Calculated properties

With r2SCAN, we obtain for La5O4Se2F2 (#166) a net spin moment of 0.00 μ_B/atom. With r2SCAN+rVV10, we obtain for Ca2InThTe4 (#139) a net spin moment of 0.00 μ_B/atom.